[r2SCAN+rVV10 on rev-vdW-DF2 geometries] bare Cu(110), ordered monolayer of the thiol C4H10S (R-SH → RS* + ½ H2, R = butyl), 4.46 molecules per nm², 2 per cell (remark: not checked against measurements): φ (uncoated substrate) = 4.55 eV
[PBE0-D3(BJ)/SMD//B3LYP-D4] Ge-H bond cleavage of cluster GeH₂(GeH₃)-H (Ge model) by OH⁻(aq) with N(CH₃)₄⁺(aq), 3 further explicit waters, etchant at 1 mol/L, its parts already together, direct path with no adduct (remark: this method missed its lab check): G(reactant complex) − G(separated reactants) at 25 °C = 23.6 kJ/mol, G_rel of the intermediate after bond scission and attachment of a new group to the center (25 °C, reference: separated reactants) = 106.0 kJ/mol, Gibbs free energy of the product complex relative to the separated reactants at 25 °C = 17.7 kJ/mol
[DFT-r2SCAN] diffusion of the pair of substitutional Ge and a vacancy on Si sites along the Σ13 (510)[001] symmetric tilt grain boundary in diamond-cubic Si, charge 0 (remark: not checked against measurements): migration barrier along [001] = 2.21 eV, migration barrier along [1-50] = 2.32 eV, excess migration barrier over bulk for the easiest direction = 1.69 eV, migration barrier in the easiest direction minus the bulk's, plus the segregation energy = 0.16 eV
[r2SCAN+rVV10] LaF₃ (0001) surface, ligand transfer F* + TiCl4 → Cl* + TiFCl3, which hands Cl to a top La atom (originally bonded to 9 F; already with 2 Cl in place of as many F), 1.33 nm² cell: ZPE correction to the adsorption energy before reaction = 0.03 eV
[ωB97M-V/SMD//B3LYP-D4] Zn–Se bond cleavage in Zn(OH)(H₂O)₂-SeH (a cluster model of ZnSe) by HCl in aqueous solution, 3 further explicit waters, etchant at 1 mol/L, its parts already together, a path on which the metal first binds the new group (remark: this method missed its lab check; the metal has fewer neighbors than in many solids, so may react far more easily than its film; the metal may hold too few waters; ωB97M-V's barriers on metals are below measured ones): ΔG‡ component at 25 °C from the electronic energy in vacuum = 132.7 kJ/mol, continuum solvation correction ΔΔG_solv to the free-energy barrier at 25 °C = -76.2 kJ/mol, ΔZPE term of the free-energy barrier ΔG‡ at 25 °C = -2.3 kJ/mol, thermal enthalpy contribution to ΔG‡ at 25 °C = -2.2 kJ/mol, entropy term (-TΔS) of the free energy barrier at 25 °C = 4.0 kJ/mol
[RPBE-D3//r2SCAN+rVV10] GaEt3 adsorbed on bare β-Si3N4(0001), coverage 0.67 per nm², reacted: split into GaC2H5 (on N) and 2 × C2H5 (on Si), 2 Ga-C bonds opened (remark: not checked against measurements; the surface is metastable, as it has a lower form; other products may be lower): adsorption energy with surface reaction, referenced to the gas-phase molecule (exothermic negative) = -4.84 eV
[G0W0@ωB97X-D3(BJ)//ωB97X-D3(BJ)] gaseous SbCl2(NMe2), name: dichloro(dimethylamido)antimony (remark: not checked against measurements): electron binding energy of occupied level 8, numbered downward from the highest with degenerate levels taken together = 13.6 eV, electron binding energy of occupied level 9, numbered downward from the highest with degenerate levels taken together = 14.4 eV, electron binding energy of occupied level 10, numbered downward from the highest with degenerate levels taken together = 15.6 eV, electron binding energy of occupied level 11, numbered downward from the highest with degenerate levels taken together = 15.9 eV, electron binding energy of occupied level 12, numbered downward from the highest with degenerate levels taken together = 18.1 eV, electron binding energy of occupied level 13, numbered downward from the highest with degenerate levels taken together = 20.9 eV
[optB88-vdW//rev-vdW-DF2] SiH2Cl2 adsorbed on Co/Si-terminated CoSi(100) precovered with 1.9 (Cp) per nm², 1.56 nm² cell (remark: the same calculation in rev-vdW-DF2 missed its lab check on clean surfaces): energy of adsorption (negative = exothermic) = -1.84 eV
[rev-vdW-DF2] alpha-cristobalite SiO₂ (101) surface carrying 4.9 × 10¹⁴ single silanols/cm², band of the Zr-Cl stretch of Cl bonded to Zr (one mode per cell) at the reacting site after the step Hf-O-H* + ZrCl4 → Hf-O-ZrCl3* + HCl (earlier: HfCl4 binds at O-H and loses Cl as HCl, then H2O replaces the grafted group's Cl with OH, releasing HCl (three times)), 1.6 nm² cell (remark: such values missed their lab check in r2SCAN+rVV10; the product may have lower forms; less sure, as it couples to atoms that were held): ν̃_harm = 300 cm⁻¹
[PBEsol ΔSCF on r2SCAN+rVV10 geometries] (0001)-oriented hexagonal La₂O₃ with a hydroxylated surface carrying 10.0 OH sites per nm², I atom (in H2ISi; bonded to Si) of reacted SiH2I2 (split into H2ISi (on O) and I (on La)), coverage 0.83 per nm² (remark: not checked against measurements; one of several forms of this termination; the surface is metastable, as it has a lower form; other products may be lower; a little less sure, as it converged slowly): I 3d5/2 BE shift (reference: I attached to Si in SiH₂I₂ vapor) = -2.78 eV
[r2SCAN on HSE06 geometries] m-HfO₂, Lu replacing Hf neighboring Ti replacing Hf, charge +2, spin 3/2, about C1 symmetry, nucleus: Ti with 7 O at 1.83 to 2.21 Å, part of the defect, 2.12 Å from the atom with the most spin (remark: transition-metal guests' couplings missed their lab check; the orbital term is left out, and may be large; in a test radical the isotropic part was over 25% off the all-electron value): dipolar hyperfine constant T for ⁴⁷Ti (A∥ = a_iso + 2T) = -0.03 MHz
[HSE06-D3(BJ)//r2SCAN+rVV10] (110) surface of diamond covered with hydrogen except at the reaction site, reaction C2H4(g) → C2H4* (addition to dangling bonds; one C atom bonds to the bare site) at a bare C atom, a neighbouring C bears H, 1.07 nm² cell (remark: not checked against measurements): energy of adsorption before reaction, with negative values for bound states = -0.23 eV, overall reaction energy, from the separated reactants to the product = -0.13 eV
[DFT-r2SCAN] rhodium silicide (RhSi) in Pnma, #62, S bound to the Si vacancy (remark: not checked against measurements): log₁₀ c_v for 50% S trapping at 100 °C (c_v in vacancies per host atom) = -73.0, log₁₀ c_v for 50% S trapping at 400 °C (c_v in vacancies per host atom) = -40.9, log₁₀ c_v for 50% S trapping at 800 °C (c_v in vacancies per host atom) = -25.9
[PBE0-D3(BJ) on r2SCAN+rVV10 geometries] amorphous Y2O3, reaction Y-O + H2 → Y-H + H-O of one molecule with one Y-O bond, at one 2.32 Å bond picked for a low transition state, with the attacked Y bonded to 6 O, and the leaving O to 3 Y at angles of 96° and 131° to the bond (remark: a learned potential made the glass): calculated zone-centre energy gap of the cell prior to the molecule's arrival = 5.98 eV, calculated supercell band gap at Γ with the unreacted molecule nearby = 6.09 eV, calculated E_LUMO − E_HOMO at Γ for the TS cell = 6.09 eV, calculated Γ-point electronic gap of the cell in the reaction's final state = 5.88 eV
[rev-vdW-DF2 on r2SCAN+rVV10 geometries] amorphous ZnSnO3, reaction Zn-O + NH3 → Zn-NH2 + H-O of one molecule with one Zn-O bond, at the bond with the lowest transition state found (remark: barely checked against measurements; a learned potential made the glass; probably about 0.2 eV too low, to judge by coupled cluster on molecules; the search is unsure in glasses with a metal; a higher saddle may lie on the way): reaction barrier measured from the molecule's most stable state beside the bond = 0.55 eV
[r2SCAN on HSE06 geometries] theta-Al₂O₃ in C2/m, #12, N replacing O neighboring an Al vacancy, charge 0, spin 1, on the Al site with 4 O at a mean 1.77 Å and the O site with 3 Al at a mean 1.83 Å, about Cs symmetry: net spin magnetization summed over all Al sites = 0.06 electrons, net spin magnetization summed over all N sites = 1.38 electrons, net spin magnetization summed over all O sites = 0.56 electrons
[G0W0@ωB97X-D3(BJ)//ωB97X-D3(BJ)] gaseous Ga(CF3), name: (trifluoromethyl)gallium (remark: not checked against measurements): electron binding energy of occupied level 2, numbered downward from the highest with degenerate levels taken together = 13.4 eV, electron binding energy of occupied level 3, numbered downward from the highest with degenerate levels taken together = 14.5 eV, electron binding energy of occupied level 4, numbered downward from the highest with degenerate levels taken together = 15.1 eV, electron binding energy of occupied level 5, numbered downward from the highest with degenerate levels taken together = 16.1 eV, electron binding energy of occupied level 6, numbered downward from the highest with degenerate levels taken together = 18.5 eV, electron binding energy of occupied level 7, numbered downward from the highest with degenerate levels taken together = 19.1 eV
[HSE06 ΔSCF] monoclinic HfO₂(001)/amorphous SiO₂ stack, O atom (bonded to 3 Hf at 2.02 to 2.07 Å; 2.3 Å from the defect's centre; 6.0 Å into the monoclinic HfO2 from the interface) at interstitial H (charge -1; 4.5 Å into the monoclinic HfO2 from the interface) in a stack (remark: atoms' shifts narrowly missed their lab check; one small model of the interface): O 1s core-electron binding energy (CEBE) minus its mean inside the monoclinic HfO₂ without the defect = -0.45 eV
[HISS] 4H-SiC in P6₃mc, #186, Mg replacing Si neighboring interstitial F, on the quasi-cubic site of Si, net spin 1 μB at charge 0 and 0 μB at charge -1 (remark: such values missed their lab check): classical (Franck-Condon) emission energy for radiative electron capture at charge 0 = 1.68 eV, vertical photoionisation energy for electron release from charge state -1 = 2.90 eV, E_em^vert (h⁺ capture, initial q = -1) = 0.78 eV, vertical photoionisation energy for hole release from charge state 0 = 2.00 eV
[G0W0@ωB97X-D3(BJ)//ωB97X-D3(BJ)] gaseous ZnMe(nBu), name: butyl(methyl)zinc (remark: not checked against measurements): electron binding energy of occupied level 14, numbered downward from the highest with degenerate levels taken together = 20.4 eV, electron binding energy of occupied level 15, numbered downward from the highest with degenerate levels taken together = 21.6 eV, electron binding energy of occupied level 16, numbered downward from the highest with degenerate levels taken together = 22.9 eV, electron binding energy of occupied level 17, numbered downward from the highest with degenerate levels taken together = 25.0 eV
[harmonic transition-state theory on optB88-vdW//rev-vdW-DF2] the reaction CCHCHCHC* → CCHCHCC* + H* on Al/Ir-terminated IrAl(110) precovered with 15.6 Al per nm², 1.02 nm² cell (remark: the same calculation in rev-vdW-DF2 missed its lab check on clean surfaces' barriers; the surface itself rearranges): log10 of the forward rate constant in s⁻¹ at 200 °C = -5.7, log10 of the forward rate constant in s⁻¹ at 300 °C = -2.4, log10 of the forward rate constant in s⁻¹ at 400 °C = 0.0, log₁₀(k_−1/s⁻¹), reverse step, per site with θ = 1 for each reacting adsorbate, T = 300 °C = 2.7
[LAK on r2SCAN geometries] amorphous In-Ga-Zn-O (In:Ga:Zn = 1:4:1), H atom (neighbours Ga at 1.70 Å (which has 4 O), Ga at 1.75 Å (4 O); nearest O at 2.42 and 2.43 Å) at interstitial H (charge -1; as H on metal; nearest metals Ga at 1.7 Å, Ga at 1.8 Å, Ga at 2.7 Å, Ga at 2.9 Å and Zn at 3.2 Å) (remark: such values missed their lab check, which had only other elements; a learned potential made the glass; usually not the lowest form at this charge): ²H C_Q = 0.087 MHz, quadrupolar asymmetry parameter η_Q = 0.11
[LAK on r2SCAN geometries] amorphous In-Ga-Zn oxide (In:Ga:Zn = 1:3:6), Zn atom (with a share of the trapped electrons; neighbours O at 1.95, 1.98 and 2.13 Å; nearest metal Zn at 2.42 Å; 4.72 Å from the defect) at interstitial H (charge -1; as a hydroxyl; nearest metals Zn at 2.6 Å, Zn at 2.7 Å, Zn at 2.9 Å, Ga at 3.0 Å and In at 3.2 Å) (remark: such values missed their lab check; a learned potential made the glass; it may ionize in a larger cell; metals trap two of the electrons, and in HSE06 such forms are almost never as stable as charge +1): ⁶⁷Zn NMR quadrupolar coupling parameter C_Q = 24.7 MHz, quadrupolar asymmetry parameter η_Q = 0.42
[rev-vdW-DF2] Ge(100)-(2×1) surface made up of H–Ge–Ge–SH dimers with all SH groups on one side of the row, band of the Ge-S stretch of SH bonded to Ge and Hf (one mode per cell) at the reacting site after the step S-H* + HfCl4 → S-HfCl3* + HCl, 1.3 nm² cell (remark: not checked against measurements; the product may have lower forms): I_IR per cell (E ⊥ surface) = 0.7 km/mol